First-principles data

[DFT (r2SCAN)] NiCu3 (space group Pm-3m, #221): density of states within about 0.2 eV of the Fermi energy = 0.485 states/eV per atom